Crystal & Space group & Case & Theory & Surface energy per unit area [J m-2] \\
\hline
CrNb$_{4}$Se$_{8}$ & #194 & (0001) surface & r2SCAN+rVV10 & 0.7 \\
norbergite-type Fe$_{3}$BO$_{6}$ & - & (011) surface & r2SCAN+U & 1.4 \\
InCrO$_{3}$ & #161 & (11$\bar{2}$0) surface & r2SCAN & 1.6 \\
Bi$_{4}$As$_{2}$Se$_{3}$ & #164 & (0001) surface & r2SCAN+D4 & 0.1 \\